DFT results

[r2SCAN+rVV10] a-HfO2 surface, F surface density 6.7 nm⁻², reaction Hf(OCH3)* + F* + CH3OH(g) → Hf(OCH3)2* + HF(g) at a top Hf atom (originally bonded to 5 F and 1 O), surface area of 1.19 nm² per cell (remark: not checked against measurements; one patch of a glass that a learned potential made; the surface is metastable, as it has a lower form): reaction energy of the ligand's uptake = 0.06 eV
[rev-vdW-DF2//r2SCAN+rVV10] amorphous Al2O3 with 7.2 F per nm², reaction AlH* + F* + SiH4(g) → AlH2* + SiH3F(g) at a top Al atom (originally bonded to 2 O and 2 F), 1.11 nm² cell (remark: not checked against measurements; a state may be metastable; one patch of a glass that a learned potential made; the surface is metastable, as it has a lower form): reaction energy of the ligand's uptake = 0.96 eV
[rev-vdW-DF2//r2SCAN+rVV10] defective α-AlF3(01-12) surface with one AlF3 added as an ad-unit, reaction Al* + F* + SiCl4(g) → AlCl* + SiFCl3(g) at the added Al atom (originally bonded to 5 F), surface area of 1.92 nm² per cell (remark: not checked against measurements): reaction energy of the ligand's uptake = -0.16 eV
[r2SCAN+rVV10] fluorinated wurtzite ZnO(10-10), with 11.9 F per nm², reaction Zn(OCH3)* + F* + Si(CH3)3(OCH3)(g) → Zn(OCH3)2* + SiF(CH3)3(g) at a top Zn atom (originally bonded to 4 F and 1 O), 1.34 nm² cell (remark: not checked against measurements; the surface is metastable, as it has a lower form): reaction energy of the ligand's uptake = -0.48 eV
[HSE06-D3(BJ)//r2SCAN+rVV10] HfF4 (100), reaction Hf(Me2amd)* + F* + H(Me2amd)(g) → Hf(Me2amd)2* + HF(g) (Me2amd = N,N'-dimethylacetamidinate) at a top Hf atom (originally bonded to 6 F), surface area of 1.52 nm² per cell (remark: not checked against measurements; a state may be metastable): reaction energy of the ligand's uptake = 0.30 eV